Relaxed structures from a DFT study of interstitial Cu at the perfect basal screw dislocation in GaN (P63mc)

They can include metastable forms and reference structures, such as a clean host or a free molecule. Learned potentials proposed many of the starting structures, and made any amorphous part.

The defect in the perfect supercell (CuGa288N288, charge +1), relaxed in r2SCAN:
577
Lattice="16.5425 -15.5511 0 16.5425 15.5511 0 0 0 12.7345" pbc="T T T"
N 14.704 -11.007 0
N 20.219 -11.002 -0.001
Ga 12.864 -10.369 0
Ga 18.38 -10.361 -0.001
N 12.868 -8.418 0
N 18.381 -8.413 0
N 23.894 -8.413 -0.001
Ga 9.194 -7.784 0
Ga 14.704 -7.775 0
Ga 20.219 -7.773 0
N 9.195 -5.829 0
N 14.706 -5.824 0
N 20.218 -5.823 0
N 25.73 -5.826 0
Ga 12.869 -5.188 0
Ga 18.381 -5.184 0
Ga 23.892 -5.186 0
N 12.869 -3.235 0
N 18.381 -3.232 0
N 23.891 -3.234 0
Ga 9.202 -2.6 -0.001
Ga 14.708 -2.595 0
Ga 20.218 -2.594 0
Ga 25.727 -2.597 0
N 14.707 -0.643 0
N 20.218 -0.642 0
N 25.729 -0.644 0
Ga 12.872 -0.005 0
Ga 18.381 -0.004 0
Ga 23.891 -0.005 0
N 12.867 1.948 0
N 18.381 1.95 0
N 23.894 1.948 0
N 29.406 1.948 -0.001
N 7.356 1.951 -0.001
Ga 14.706 2.586 0
Ga 20.218 2.586 0
Ga 25.731 2.586 0
N 9.19 4.542 0
N 14.703 4.539 0
N 20.219 4.541 0
N 25.734 4.539 0
Ga 12.865 5.176 0
Ga 18.38 5.174 0
Ga 23.896 5.174 0
N 12.862 7.129 0
N 18.38 7.131 -0.001
N 23.899 7.128 0
Ga 9.19 7.774 0
N 15.617 -13.599 1.592
Ga 17.446 -12.944 1.592
N 11.948 -11.011 1.592
N 17.46 -11.002 1.592
Ga 15.619 -10.363 1.592
Ga 21.14 -10.361 1.592
N 10.112 -8.42 1.592
N 15.623 -8.414 1.592
N 21.137 -8.413 1.592
Ga 11.949 -7.78 1.592
Ga 17.461 -7.773 1.592
Ga 22.976 -7.775 1.592
N 6.442 -5.835 1.592
N 11.95 -5.827 1.592
N 17.462 -5.823 1.592
N 22.974 -5.824 1.592
Ga 10.114 -5.191 1.592
Ga 15.625 -5.185 1.592
Ga 21.137 -5.184 1.592
Ga 26.647 -5.189 1.592
N 4.61 -3.255 1.592
N 10.113 -3.237 1.592
N 15.625 -3.233 1.592
N 21.136 -3.233 1.592
N 26.646 -3.236 1.592
Ga 6.451 -2.605 1.592
Ga 11.954 -2.597 1.592
Ga 17.463 -2.594 1.592
Ga 22.973 -2.595 1.592
Ga 28.48 -2.599 1.592
Cu 2.757 -1.234 1.589
N 0.858 -0.63 1.593
N 6.478 -0.647 1.592
N 11.953 -0.644 1.592
N 17.463 -0.642 1.592
N 22.974 -0.642 1.592
N 28.484 -0.645 1.592
Ga 10.12 -0.004 1.592
Ga 15.626 -0.004 1.592
Ga 21.136 -0.004 1.592
Ga 26.644 -0.005 1.592
Ga 32.111 0.006 1.592
Ga 4.722 0.082 1.592
N 10.11 1.948 1.592
N 15.624 1.949 1.592
N 21.137 1.95 1.592
N 26.651 1.948 1.592
N 4.608 1.988 1.592
Ga 6.461 2.617 1.592
Ga 11.951 2.587 1.592
Ga 17.462 2.586 1.592
Ga 22.975 2.585 1.592
Ga 28.485 2.589 1.592
N 11.946 4.539 1.592
N 17.46 4.541 1.592
N 22.976 4.539 1.592
N 6.438 4.556 1.592
Ga 10.11 5.181 1.592
Ga 15.621 5.174 1.592
Ga 21.139 5.174 1.592
Ga 26.651 5.178 1.592
N 10.107 7.133 1.592
N 15.619 7.131 1.592
N 21.14 7.131 1.592
Ga 11.944 7.768 1.592
Ga 17.457 7.758 1.592
Ga 22.982 7.76 1.592
N 11.943 9.722 1.592
N 17.454 9.72 1.592
Ga 15.601 10.331 1.592
Ga 21.147 10.331 1.592
N 15.575 12.291 1.592
Ga 17.381 12.868 1.592
N 18.375 -13.563 3.194
Ga 14.695 -12.956 3.187
N 14.704 -11.007 3.184
N 20.219 -11.001 3.185
Ga 12.864 -10.369 3.184
Ga 18.379 -10.36 3.185
N 12.868 -8.418 3.184
N 18.381 -8.413 3.184
N 23.894 -8.413 3.185
Ga 9.194 -7.784 3.184
Ga 14.704 -7.775 3.184
Ga 20.219 -7.773 3.184
N 9.195 -5.829 3.184
N 14.706 -5.824 3.184
N 20.218 -5.823 3.184
N 25.73 -5.826 3.184
Ga 7.36 -5.196 3.185
Ga 12.869 -5.188 3.184
Ga 18.381 -5.184 3.184
Ga 23.892 -5.186 3.184
N 7.358 -3.238 3.186
N 12.869 -3.235 3.183
N 18.381 -3.232 3.183
N 23.891 -3.234 3.184
N 29.396 -3.239 3.186
Ga 3.716 -2.683 3.249
Ga 9.202 -2.6 3.185
Ga 14.708 -2.595 3.184
Ga 20.218 -2.594 3.184
Ga 25.727 -2.597 3.184
N 3.705 -0.63 3.234
N 9.204 -0.646 3.187
N 14.707 -0.643 3.184
N 20.218 -0.642 3.183
N 25.729 -0.644 3.184
N 31.232 -0.646 3.191
Ga 7.381 0 3.198
Ga 12.872 -0.005 3.184
Ga 18.381 -0.004 3.183
Ga 23.891 -0.005 3.184
Ga 29.39 -0.004 3.187
N 12.867 1.948 3.184
N 18.381 1.95 3.183
N 23.894 1.948 3.184
N 29.406 1.948 3.184
N 7.356 1.951 3.185
Ga 3.683 2.607 3.195
Ga 9.199 2.591 3.186
Ga 14.706 2.586 3.184
Ga 20.218 2.585 3.184
Ga 25.731 2.586 3.184
N 9.19 4.541 3.184
N 14.703 4.54 3.184
N 20.219 4.541 3.184
N 25.734 4.539 3.184
Ga 7.357 5.189 3.187
Ga 12.865 5.176 3.184
Ga 18.38 5.174 3.184
Ga 23.896 5.174 3.184
N 12.862 7.129 3.184
N 18.38 7.131 3.185
N 23.898 7.128 3.184
Ga 9.19 7.774 3.184
Ga 14.699 7.761 3.187
Ga 20.22 7.758 3.186
N 14.696 9.716 3.189
N 20.221 9.719 3.188
Ga 18.376 10.331 3.19
Ga 12.857 10.358 3.186
N 18.374 12.296 3.194
Ga 14.681 12.951 3.195
Ga 1.774 0.082 3.289
N 15.621 -13.6 4.777
Ga 17.447 -12.933 4.796
N 11.948 -11.011 4.776
N 17.459 -10.995 4.78
Ga 15.617 -10.361 4.777
Ga 21.14 -10.362 4.778
N 10.112 -8.42 4.776
N 15.623 -8.413 4.776
N 21.137 -8.414 4.776
Ga 11.949 -7.78 4.776
Ga 17.461 -7.773 4.776
Ga 22.976 -7.774 4.777
N 6.443 -5.836 4.777
N 11.951 -5.827 4.776
N 17.462 -5.823 4.775
N 22.974 -5.824 4.776
Ga 10.115 -5.191 4.776
Ga 15.625 -5.185 4.775
Ga 21.137 -5.184 4.776
Ga 26.646 -5.189 4.777
N 4.621 -3.262 4.813
N 10.115 -3.237 4.776
N 15.625 -3.233 4.775
N 21.136 -3.233 4.775
N 26.645 -3.236 4.777
Ga 6.457 -2.601 4.785
Ga 11.954 -2.597 4.776
Ga 17.463 -2.594 4.775
Ga 22.973 -2.595 4.776
Ga 28.478 -2.598 4.779
N 0.895 -0.647 4.809
N 6.447 -0.646 4.781
N 11.954 -0.644 4.777
N 17.463 -0.642 4.775
N 22.974 -0.643 4.775
N 28.482 -0.645 4.779
Ga 4.624 0.008 4.816
Ga 10.122 -0.005 4.779
Ga 15.626 -0.005 4.775
Ga 21.136 -0.005 4.775
Ga 26.643 -0.005 4.777
Ga 32.137 0 4.788
N 10.111 1.948 4.777
N 15.624 1.949 4.775
N 21.137 1.949 4.775
N 26.65 1.948 4.776
N 4.599 1.953 4.78
Ga 6.442 2.596 4.779
Ga 11.951 2.587 4.776
Ga 17.462 2.585 4.775
Ga 22.975 2.585 4.775
Ga 28.485 2.589 4.777
N 6.433 4.544 4.776
N 11.946 4.539 4.776
N 17.461 4.539 4.776
N 22.977 4.539 4.776
Ga 10.11 5.18 4.777
Ga 15.622 5.174 4.776
Ga 21.139 5.173 4.776
Ga 26.651 5.178 4.776
N 10.107 7.132 4.776
N 15.621 7.128 4.777
N 21.14 7.13 4.777
Ga 11.944 7.768 4.777
Ga 17.458 7.76 4.779
Ga 22.982 7.76 4.777
N 11.942 9.722 4.777
N 17.456 9.716 4.781
Ga 21.149 10.33 4.79
Ga 15.617 10.355 4.778
N 15.618 12.313 4.776
Ga 17.452 12.945 4.785
N 18.381 -13.6 6.369
Ga 14.696 -12.959 6.37
N 14.704 -11.009 6.368
N 20.218 -11.006 6.368
Ga 12.864 -10.37 6.368
Ga 18.381 -10.359 6.371
N 12.868 -8.419 6.367
N 18.381 -8.412 6.368
N 23.893 -8.417 6.368
Ga 9.194 -7.784 6.368
Ga 14.704 -7.776 6.368
Ga 20.219 -7.772 6.368
N 9.196 -5.83 6.368
N 14.707 -5.825 6.367
N 20.218 -5.823 6.367
N 25.729 -5.827 6.368
Ga 7.361 -5.195 6.37
Ga 12.87 -5.188 6.367
Ga 18.381 -5.184 6.367
Ga 23.892 -5.186 6.368
N 7.364 -3.24 6.372
N 12.87 -3.235 6.367
N 18.38 -3.232 6.367
N 23.891 -3.234 6.368
N 29.403 -3.238 6.368
Ga 3.676 -2.602 6.382
Ga 9.203 -2.599 6.37
Ga 14.708 -2.596 6.367
Ga 20.218 -2.594 6.367
Ga 25.726 -2.597 6.368
N 3.675 -0.647 6.375
N 9.199 -0.645 6.369
N 14.708 -0.643 6.367
N 20.218 -0.642 6.367
N 25.728 -0.644 6.368
N 31.234 -0.647 6.373
Ga 1.838 0 6.387
Ga 7.369 -0.003 6.374
Ga 12.873 -0.005 6.368
Ga 18.381 -0.005 6.367
Ga 23.89 -0.005 6.367
Ga 29.395 -0.005 6.37
N 7.355 1.948 6.368
N 12.868 1.948 6.368
N 18.38 1.949 6.367
N 23.893 1.948 6.367
N 29.406 1.948 6.368
Ga 3.677 2.598 6.372
Ga 9.196 2.589 6.368
Ga 14.706 2.586 6.368
Ga 20.218 2.585 6.367
Ga 25.73 2.586 6.367
N 9.19 4.541 6.367
N 14.703 4.539 6.368
N 20.219 4.539 6.367
N 25.734 4.539 6.367
Ga 7.354 5.184 6.369
Ga 12.866 5.177 6.368
Ga 18.38 5.173 6.368
Ga 23.896 5.175 6.368
N 12.864 7.131 6.368
N 18.379 7.128 6.369
N 23.898 7.129 6.369
Ga 9.189 7.772 6.368
Ga 14.701 7.766 6.368
Ga 20.218 7.758 6.37
N 14.7 9.722 6.368
N 20.217 9.714 6.372
Ga 12.86 10.359 6.368
Ga 18.38 10.353 6.37
N 18.382 12.312 6.369
Ga 14.694 12.95 6.371
N 15.622 -13.602 7.959
Ga 17.457 -12.956 7.959
N 11.948 -11.011 7.959
N 17.461 -11.007 7.959
Ga 15.621 -10.366 7.959
Ga 21.14 -10.364 7.959
N 10.112 -8.421 7.959
N 15.624 -8.416 7.959
N 21.137 -8.415 7.959
Ga 11.949 -7.78 7.959
Ga 17.461 -7.772 7.959
Ga 22.975 -7.776 7.959
N 6.436 -5.831 7.959
N 11.952 -5.828 7.959
N 17.462 -5.823 7.959
N 22.974 -5.825 7.959
Ga 10.116 -5.191 7.959
Ga 15.625 -5.185 7.959
Ga 21.137 -5.184 7.959
Ga 26.647 -5.189 7.959
N 4.602 -3.242 7.959
N 10.118 -3.238 7.959
N 15.625 -3.233 7.959
N 21.136 -3.233 7.959
N 26.647 -3.236 7.959
Ga 6.442 -2.601 7.959
Ga 11.956 -2.597 7.959
Ga 17.463 -2.595 7.959
Ga 22.972 -2.595 7.959
Ga 28.482 -2.599 7.959
N 0.911 -0.648 7.959
N 6.438 -0.646 7.959
N 11.954 -0.644 7.959
N 17.463 -0.642 7.959
N 22.973 -0.643 7.959
N 28.481 -0.646 7.959
Ga 4.604 -0.002 7.959
Ga 10.121 -0.004 7.959
Ga 15.627 -0.005 7.959
Ga 21.136 -0.005 7.959
Ga 26.643 -0.005 7.959
Ga 32.156 -0.003 7.959
N 4.597 1.949 7.959
N 10.112 1.948 7.959
N 15.624 1.948 7.959
N 21.137 1.949 7.959
N 26.649 1.948 7.959
Ga 6.437 2.592 7.959
Ga 11.951 2.587 7.959
Ga 17.462 2.584 7.959
Ga 22.975 2.585 7.959
Ga 28.484 2.588 7.959
N 6.433 4.542 7.959
N 11.947 4.54 7.959
N 17.46 4.538 7.959
N 22.977 4.538 7.959
Ga 10.11 5.18 7.959
Ga 15.623 5.175 7.959
Ga 21.139 5.172 7.959
Ga 26.651 5.178 7.959
N 10.107 7.132 7.959
N 15.622 7.13 7.959
N 21.14 7.127 7.959
Ga 11.944 7.769 7.959
Ga 17.459 7.764 7.959
Ga 22.979 7.764 7.959
N 11.943 9.722 7.959
N 17.459 9.721 7.959
Ga 15.619 10.357 7.959
Ga 21.142 10.353 7.959
N 15.62 12.313 7.959
Ga 17.455 12.948 7.959
Ga 14.696 -12.959 9.548
Ga 18.381 -10.359 9.547
Ga 7.361 -5.195 9.548
N 7.364 -3.24 9.546
Ga 3.676 -2.602 9.536
Ga 9.203 -2.599 9.548
N 3.675 -0.647 9.543
N 9.199 -0.645 9.549
N 31.234 -0.647 9.545
Ga 1.838 0 9.531
Ga 7.369 -0.003 9.544
Ga 29.395 -0.005 9.548
N 7.355 1.948 9.55
Ga 3.677 2.598 9.546
Ga 9.196 2.59 9.55
Ga 7.354 5.184 9.55
N 18.379 7.128 9.55
N 23.898 7.129 9.55
Ga 20.218 7.758 9.548
N 14.7 9.722 9.55
N 20.216 9.714 9.546
Ga 18.38 10.353 9.549
N 18.382 12.312 9.549
Ga 14.694 12.95 9.547
N 18.381 -13.6 9.55
N 14.704 -11.009 9.55
N 20.218 -11.006 9.551
Ga 12.864 -10.37 9.55
N 12.868 -8.419 9.551
N 18.381 -8.412 9.55
N 23.893 -8.417 9.551
Ga 9.194 -7.784 9.55
Ga 14.704 -7.776 9.55
Ga 20.219 -7.773 9.55
N 9.196 -5.83 9.55
N 14.707 -5.825 9.551
N 20.218 -5.823 9.551
N 25.729 -5.827 9.55
Ga 12.87 -5.188 9.551
Ga 18.381 -5.184 9.551
Ga 23.892 -5.186 9.55
N 12.87 -3.236 9.551
N 18.38 -3.232 9.551
N 23.891 -3.234 9.551
N 29.403 -3.238 9.55
Ga 14.708 -2.596 9.551
Ga 20.218 -2.594 9.551
Ga 25.726 -2.597 9.55
N 14.708 -0.643 9.551
N 20.218 -0.642 9.551
N 25.728 -0.644 9.551
Ga 12.873 -0.005 9.55
Ga 18.381 -0.005 9.551
Ga 23.89 -0.005 9.551
N 12.868 1.948 9.551
N 18.38 1.949 9.551
N 23.893 1.948 9.551
N 29.406 1.948 9.55
Ga 14.706 2.585 9.55
Ga 20.218 2.585 9.551
Ga 25.73 2.586 9.551
N 9.19 4.541 9.551
N 14.703 4.539 9.55
N 20.218 4.539 9.551
N 25.734 4.539 9.551
Ga 12.866 5.177 9.551
Ga 18.38 5.173 9.55
Ga 23.896 5.175 9.55
N 12.864 7.131 9.551
Ga 9.189 7.772 9.55
Ga 14.701 7.766 9.55
Ga 12.86 10.359 9.55
N 15.62 -13.6 11.142
Ga 17.447 -12.933 11.122
N 11.948 -11.011 11.143
N 17.459 -10.995 11.139
Ga 15.617 -10.361 11.141
Ga 21.14 -10.362 11.14
N 10.112 -8.42 11.143
N 15.623 -8.413 11.143
N 21.137 -8.414 11.142
Ga 11.949 -7.78 11.142
Ga 17.461 -7.774 11.142
Ga 22.976 -7.774 11.142
N 6.443 -5.836 11.141
N 11.951 -5.827 11.143
N 17.462 -5.823 11.143
N 22.974 -5.824 11.143
Ga 10.115 -5.191 11.142
Ga 15.625 -5.185 11.143
Ga 21.137 -5.184 11.143
Ga 26.646 -5.189 11.142
N 4.621 -3.262 11.105
N 10.115 -3.237 11.142
N 15.625 -3.233 11.143
N 21.136 -3.233 11.143
N 26.645 -3.236 11.142
Ga 6.457 -2.601 11.133
Ga 11.954 -2.597 11.142
Ga 17.463 -2.594 11.143
Ga 22.973 -2.595 11.143
Ga 28.478 -2.598 11.139
N 0.895 -0.648 11.109
N 6.447 -0.646 11.137
N 11.954 -0.644 11.142
N 17.463 -0.642 11.143
N 22.974 -0.642 11.143
N 28.482 -0.645 11.14
Ga 4.624 0.008 11.102
Ga 10.122 -0.005 11.139
Ga 15.626 -0.005 11.143
Ga 21.136 -0.004 11.143
Ga 26.643 -0.005 11.142
Ga 32.137 0 11.131
N 10.111 1.948 11.141
N 15.624 1.949 11.143
N 21.137 1.949 11.143
N 26.65 1.948 11.142
N 4.599 1.954 11.138
Ga 6.442 2.596 11.139
Ga 11.951 2.587 11.142
Ga 17.462 2.585 11.143
Ga 22.975 2.585 11.143
Ga 28.485 2.589 11.142
N 6.433 4.545 11.143
N 11.946 4.539 11.142
N 17.461 4.539 11.143
N 22.977 4.539 11.143
Ga 10.11 5.18 11.142
Ga 15.622 5.174 11.142
Ga 21.139 5.174 11.142
Ga 26.651 5.178 11.143
N 10.107 7.132 11.142
N 15.621 7.128 11.141
N 21.14 7.13 11.141
Ga 11.944 7.768 11.142
Ga 17.458 7.76 11.139
Ga 22.982 7.76 11.142
N 11.942 9.722 11.141
N 17.456 9.716 11.137
Ga 21.149 10.33 11.128
Ga 15.617 10.355 11.141
N 15.617 12.313 11.142
Ga 17.452 12.945 11.133
Ga 1.774 0.083 12.629
N 18.375 -13.563 12.725
Ga 14.695 -12.956 12.731
Ga 7.36 -5.196 12.733
N 7.358 -3.238 12.732
N 29.396 -3.239 12.732
Ga 3.717 -2.684 12.668
N 3.706 -0.629 12.684
N 9.204 -0.646 12.732
N 31.232 -0.646 12.728
Ga 7.381 0 12.721
Ga 29.39 -0.004 12.731
Ga 3.683 2.607 12.723
Ga 9.199 2.591 12.733
Ga 7.357 5.19 12.731
Ga 14.699 7.761 12.732
Ga 20.22 7.758 12.733
N 14.696 9.716 12.729
N 20.221 9.719 12.73
Ga 18.376 10.331 12.728
Ga 12.857 10.358 12.733
N 18.374 12.296 12.724
Ga 14.68 12.95 12.723
